First-principles data

Crystal & Symmetry & Case & Functional & Remark & Result \\
\hline
Sc$_{2}$Ir$_{3}$Zn & P-3m1, no. 164 & - & r2SCAN meta-GGA & - & heat of formation -0.84 eV/atom \\
Ag$_{2}$TlAsS$_{4}$(010) surface & I222, no. 23 & 10.1 Å thick & HISS & - & calculated direct band gap 2.604 eV \\
YHf$_{5}$N$_{6}$(010) surface & C2/m, no. 12 & 4.8 Å thick & HSEsol & - & calculated band gap 0.00 eV \\
NaMgCuF6 & P312 & neutral H interstitial, 27-atom cell, from the pure elements & r2SCAN meta-GGA & - & E$_{form}$ -1.40 eV \\
Ca$_{3}$Ag$_{2}$Zn(100) surface & Cmmm, no. 65 & 10.2 Å thick & rev-vdW-DF2 & doubtful: it includes the strain energy of another functional's geometry & surface energy γ 0.73 J/m² \\
RhAg$_{8}$(001) surface & I4/mmm, no. 139 & 6.1 Å thick & r2SCAN meta-GGA & doubtful & mean density of states in a window of roughly ±0.2 eV centred on E$_{F}$ 0.314 states/eV per atom \\
211 MAX phase Nb$_{2}$AlC & - & iron atom occupying an aluminum lattice site (FeAl), 12.5% Fe-doped & HSE06 hybrid DFT & - & mean density of states in a window of roughly ±0.4 eV centred on E$_{F}$ 0.308 states/eV per atom; spin polarisation near the Fermi level 2.15 %; maximum local spin moment 3.424 μ_B \\
Cr$_{2}$GaN(11-20) surface & R3m, no. 160 & 8.5 Å thick & HSE06 hybrid DFT & - & net magnetic moment μ 1.22 μB per atom \\
TiRu6Si5 & C2/m & - & DFT (PBEsol) & - & mean density of states in a window of roughly ±0.4 eV centred on E$_{F}$ 0.186 states/eV per atom \\
FeIn$_{2}$Se$_{4}$ (iron diindium tetraselenide) & I-42m, no. 121 & (101) facet, 10.3 Å thick & DFT-LDA & - & net magnetic moment μ 0.57 μB per atom \\
ordered In$_{0.4}$Ga$_{0.2}$Al$_{0.4}$As & I-4m2, no. 119 & - & r2SCAN meta-GGA & - & cell length a 4.127 angstrom; lattice constant c 29.31 angstrom \\
ScZrZn$_{2}$ & Fm-3m, no. 225 & neutral zirconium antisite on the scandium site (ZrSc), 32-atom supercell, elemental reference states & DFT (PBEsol) & - & E$_{form}$ 0.06 eV \\
NaCa$_{3}$Bi$_{2}$H(100) surface & Immm, no. 71 & 4.6 Å thick & r2SCAN meta-GGA & - & extent of the slab's atomic coordinates along the surface normal 3.622 angstrom; minimum distance between any two atoms 2.474 angstrom \\
Nb$_{3}$Ir & Pm-3n, no. 223 & platinum atom occupying an iridium lattice site (PtIr), 12.5% Pt-doped & HSE06 hybrid DFT & - & mean density of states in a window of roughly ±0.4 eV centred on E$_{F}$ 0.544 states/eV per atom \\
Ca$_{2}$PtAu(010) surface & Amm2, no. 38 & 3.9 Å thick & DFT (PBEsol) & - & electron work function 2.55 eV \\
Ti$_{6}$O & C2/m, no. 12 & boron atom occupying an oxygen lattice site (BO), 1-in-4 replacement & DFT (PBEsol) & - & mean density of states in a window of roughly ±0.4 eV centred on E$_{F}$ 0.961 states/eV per atom \\